{"compound": "Fe4Sn2B", "space_group": "I4/mcm", "method": "DFT-r2SCAN", "density [g/cm³]": 7.81, "cohesive energy [eV/atom]": 4.48, "states at Fermi level [per eV per atom]": 0.517}
{"compound": "Ni7CuSi4", "space_group": "P-62m", "method": "DFT-r2SCAN", "density [g/cm³]": 7.49, "cohesive energy [eV/atom]": 5.07, "states at Fermi level [per eV per atom]": 0.302}
{"compound": "Pd3Au7", "space_group": "Cm", "method": "DFT-r2SCAN", "density [g/cm³]": 16.89, "energy above competing phases [meV/atom]": 28, "cohesive energy [eV/atom]": 3.70, "states at Fermi level [per eV per atom]": 0.34}
{"compound": "Hf23In12", "space_group": "P-62m", "system": "no spin", "method": "DFT-r2SCAN", "density [g/cm³]": 11.84, "cohesive energy [eV/atom]": 5.15, "states at Fermi level [per eV per atom]": 0.856}